Simulation summary

We ran r2SCAN on AgPdNbO4 [Pca21] and found that its magnetic moment is 0.00 μB/atom. We ran r2SCAN+rVV10 on NaTaWN4 [P-1] and found that its magnetic moment is 0.00 μB/atom. We ran r2SCAN+U on Mn(BF4)2 (manganese(II) tetrafluoroborate) [Pnma] (remark: the magnetic order is undecided) and found that its magnetic moment is 0.00 μB/atom. When α-PbO2-type magnesium fluoride is calculated with r2SCAN, the magnetic moment is 0.00 μB/atom.